Computed values

ZrSi2-type hafnium disilicide, r2SCAN structure, axes c < a < b; PBEsol; a-axis ρ₀λ figure of merit in the constant-mean-free-path approximation 19.5 ×10⁻¹⁶ Ω m²; ρ₀λ product along b (constant mean free path approximation) 37.2 ×10⁻¹⁶ Ω m²; ρ₀λ product along c (constant mean free path approximation) 16.3 ×10⁻¹⁶ Ω m²; ρ·λ (constant-MFP model, with ρ taken as 3/Tr σ) 21.5 ×10⁻¹⁶ Ω m²
AuCa3 (Pnma), r2SCAN structure, axes c < a < b; HSE06; a-axis ρ₀λ figure of merit in the constant-mean-free-path approximation 23.8 ×10⁻¹⁶ Ω m²; ρ₀λ product along b (constant mean free path approximation) 18.1 ×10⁻¹⁶ Ω m²; ρ₀λ product along c (constant mean free path approximation) 20.1 ×10⁻¹⁶ Ω m²; ρ·λ (constant-MFP model, with ρ taken as 3/Tr σ) 20.4 ×10⁻¹⁶ Ω m²
Mo2NiB2 (molybdenum nickel boride) (Immm), r2SCAN structure, axes a < b < c; PBEsol; a-axis ρ₀λ figure of merit in the constant-mean-free-path approximation 18.3 ×10⁻¹⁶ Ω m²; ρ₀λ product along b (constant mean free path approximation) 15.0 ×10⁻¹⁶ Ω m²; ρ₀λ product along c (constant mean free path approximation) 17.3 ×10⁻¹⁶ Ω m²; ρ·λ (constant-MFP model, with ρ taken as 3/Tr σ) 16.8 ×10⁻¹⁶ Ω m²
B20 rhodium silicide, r2SCAN structure; r²SCAN + spin-orbit coupling; ρ₀λ product (constant mean free path approximation) 78.1 ×10⁻¹⁶ Ω m²
Au3Cd (Pm-3m), r2SCAN structure; PBEsol; ρ₀λ product (constant mean free path approximation) 8.96 ×10⁻¹⁶ Ω m²
Ta5Ge3 (I4/mcm), r2SCAN structure; HSE06; a-axis ρ₀λ figure of merit in the constant-mean-free-path approximation 33.4 ×10⁻¹⁶ Ω m²; ρ₀λ product along c (constant mean free path approximation) 25.5 ×10⁻¹⁶ Ω m²; ρ·λ (constant-MFP model, with ρ taken as 3/Tr σ) 30.3 ×10⁻¹⁶ Ω m²
ZrSiTe (P4/nmm), r2SCAN structure; HSE06 (remark: without dispersion, so weakly bound layers or chains may lie too far apart); a-axis ρ₀λ figure of merit in the constant-mean-free-path approximation 20.8 ×10⁻¹⁶ Ω m²; ρ₀λ product along c (constant mean free path approximation) 188 ×10⁻¹⁶ Ω m²; ρ·λ (constant-MFP model, with ρ taken as 3/Tr σ) 29.6 ×10⁻¹⁶ Ω m²
LaSn2 (Cmmm), r2SCAN structure, axes a < c < b; r²SCAN + spin-orbit coupling; a-axis ρ₀λ figure of merit in the constant-mean-free-path approximation 15.6 ×10⁻¹⁶ Ω m²; ρ₀λ product along b (constant mean free path approximation) 31.9 ×10⁻¹⁶ Ω m²; ρ₀λ product along c (constant mean free path approximation) 20.4 ×10⁻¹⁶ Ω m²; ρ·λ (constant-MFP model, with ρ taken as 3/Tr σ) 20.8 ×10⁻¹⁶ Ω m²
Ni2ScSi2 (I4/mmm); TASK (remark: not checked against measurements); a-axis ρ₀λ figure of merit in the constant-mean-free-path approximation 11.5 ×10⁻¹⁶ Ω m²; ρ₀λ product along c (constant mean free path approximation) 6.52 ×10⁻¹⁶ Ω m²; direction-averaged ρ₀λ product (constant mean free path approximation) 9.17 ×10⁻¹⁶ Ω m²
D024 Pt3Zr (P63/mmc), r2SCAN structure; r²SCAN + spin-orbit coupling; a-axis ρ₀λ figure of merit in the constant-mean-free-path approximation 96.8 ×10⁻¹⁶ Ω m²; ρ₀λ product along c (constant mean free path approximation) 43.6 ×10⁻¹⁶ Ω m²; ρ·λ (constant-MFP model, with ρ taken as 3/Tr σ) 68.8 ×10⁻¹⁶ Ω m²
B2LuRu3 (P6/mmm), r2SCAN structure; HSE06; a-axis ρ₀λ figure of merit in the constant-mean-free-path approximation 12.7 ×10⁻¹⁶ Ω m²; ρ₀λ product along c (constant mean free path approximation) 7.52 ×10⁻¹⁶ Ω m²; ρ·λ (constant-MFP model, with ρ taken as 3/Tr σ) 10.3 ×10⁻¹⁶ Ω m²
Hf3Ni2Si3 (Cmcm), r2SCAN structure, axes a < b < c; LAK; a-axis ρ₀λ figure of merit in the constant-mean-free-path approximation 27.1 ×10⁻¹⁶ Ω m²; ρ₀λ product along b (constant mean free path approximation) 15.7 ×10⁻¹⁶ Ω m²; ρ₀λ product along c (constant mean free path approximation) 15.9 ×10⁻¹⁶ Ω m²; ρ·λ (constant-MFP model, with ρ taken as 3/Tr σ) 18.4 ×10⁻¹⁶ Ω m²
hcp rhenium (P63/mmc); TASK (remark: not checked against measurements; the lattice has imaginary phonons at 295 K in one or more functionals); a-axis ρ₀λ figure of merit in the constant-mean-free-path approximation 7.23 ×10⁻¹⁶ Ω m²; ρ₀λ product along c (constant mean free path approximation) 4.53 ×10⁻¹⁶ Ω m²; direction-averaged ρ₀λ product (constant mean free path approximation) 6.03 ×10⁻¹⁶ Ω m²
B1 tantalum carbide, r2SCAN structure; LAK; ρ₀λ product (constant mean free path approximation) 6.96 ×10⁻¹⁶ Ω m²
RbAu4In2 (I4/mcm), r2SCAN structure; HSE06; a-axis ρ₀λ figure of merit in the constant-mean-free-path approximation 29.0 ×10⁻¹⁶ Ω m²; ρ₀λ product along c (constant mean free path approximation) 12.3 ×10⁻¹⁶ Ω m²; ρ·λ (constant-MFP model, with ρ taken as 3/Tr σ) 20.0 ×10⁻¹⁶ Ω m²
SrPdSi (P213), r2SCAN structure; r2SCAN; ρ₀λ product (constant mean free path approximation) 41.1 ×10⁻¹⁶ Ω m²
Ni6Si2B (P-62m), r2SCAN structure; PBEsol; a-axis ρ₀λ figure of merit in the constant-mean-free-path approximation 15.2 ×10⁻¹⁶ Ω m²; ρ₀λ product along c (constant mean free path approximation) 7.49 ×10⁻¹⁶ Ω m²; ρ·λ (constant-MFP model, with ρ taken as 3/Tr σ) 11.3 ×10⁻¹⁶ Ω m²
La3B2N4 (Immm), r2SCAN structure, axes a < b < c; PBEsol; a-axis ρ₀λ figure of merit in the constant-mean-free-path approximation 35.2 ×10⁻¹⁶ Ω m²; ρ₀λ product along b (constant mean free path approximation) 34.4 ×10⁻¹⁶ Ω m²; ρ₀λ product along c (constant mean free path approximation) 69.4 ×10⁻¹⁶ Ω m²; ρ·λ (constant-MFP model, with ρ taken as 3/Tr σ) 41.7 ×10⁻¹⁶ Ω m²
CaPt2Ge2 (P4/nmm); HSE06 (remark: not checked against measurements; the lattice has imaginary phonons at 295 K in one or more functionals); a-axis ρ₀λ figure of merit in the constant-mean-free-path approximation 9.88 ×10⁻¹⁶ Ω m²; ρ₀λ product along c (constant mean free path approximation) 51.6 ×10⁻¹⁶ Ω m²; direction-averaged ρ₀λ product (constant mean free path approximation) 13.5 ×10⁻¹⁶ Ω m²
Cr3Si-type Mo3Os, r2SCAN structure; HSE06; ρ₀λ product (constant mean free path approximation) 8.70 ×10⁻¹⁶ Ω m²
B4Rh5Sr2 (Fmmm), r2SCAN structure, axes a < b < c; r²SCAN + spin-orbit coupling; a-axis ρ₀λ figure of merit in the constant-mean-free-path approximation 18.0 ×10⁻¹⁶ Ω m²; ρ₀λ product along b (constant mean free path approximation) 20.8 ×10⁻¹⁶ Ω m²; ρ₀λ product along c (constant mean free path approximation) 20.0 ×10⁻¹⁶ Ω m²; ρ·λ (constant-MFP model, with ρ taken as 3/Tr σ) 19.5 ×10⁻¹⁶ Ω m²
Ni2SnY2 (Immm), r2SCAN structure, axes a < b < c; PBEsol; a-axis ρ₀λ figure of merit in the constant-mean-free-path approximation 13.5 ×10⁻¹⁶ Ω m²; ρ₀λ product along b (constant mean free path approximation) 19.1 ×10⁻¹⁶ Ω m²; ρ₀λ product along c (constant mean free path approximation) 14.0 ×10⁻¹⁶ Ω m²; ρ·λ (constant-MFP model, with ρ taken as 3/Tr σ) 15.2 ×10⁻¹⁶ Ω m²
Lu3Pt4 (R-3), r2SCAN structure; HSE06; a-axis ρ₀λ figure of merit in the constant-mean-free-path approximation 25.0 ×10⁻¹⁶ Ω m²; ρ₀λ product along c (constant mean free path approximation) 23.2 ×10⁻¹⁶ Ω m²; ρ·λ (constant-MFP model, with ρ taken as 3/Tr σ) 24.4 ×10⁻¹⁶ Ω m²
GaHf2Sb3 (P-4m2), r2SCAN structure; r2SCAN; a-axis ρ₀λ figure of merit in the constant-mean-free-path approximation 15.3 ×10⁻¹⁶ Ω m²; ρ₀λ product along c (constant mean free path approximation) 74.4 ×10⁻¹⁶ Ω m²; ρ·λ (constant-MFP model, with ρ taken as 3/Tr σ) 20.8 ×10⁻¹⁶ Ω m²